Within r2SCAN+rVV10, a c-ZrO2 (110) slab in vacuum (Fm-3m, 12 cation layers) (pristine surface, fixed symmetry) (remark: not checked against measurements) is found to have an energy of the parent bulk crystal relative to the bulk monoclinic (P21/c) phase of 138.1 meV per cation.
a freestanding HfO2 membrane with (011) faces and 5 cation layers, derived from the centrosymmetric Pbcn polymorph (bare slab, Miller indices for a 4.9 × 5.7 × 5.2 Å cell) was studied in r2SCAN+rVV10 (remark: not checked against measurements), where its energy of the parent bulk crystal relative to the bulk monoclinic (P21/c) phase equals 120.4 meV per cation.
Within one-shot HSE06 on r2SCAN+rVV10 orbitals and geometries, an isolated slab with 6 metal-atom layers built from bulk ferroelectric Pca21 Hf0.5Zr0.5O2 in the (001) orientation (after uptake of 1 NH3 on each of the two surfaces of a 26 Å² cell, polar axis [001], Hf and Zr occupying alternate planes, face polarity assigned from the original cut) (remark: not checked against measurements) is found to have an energy of the parent bulk crystal relative to the bulk monoclinic (P21/c) phase of 66.7 meV per cation.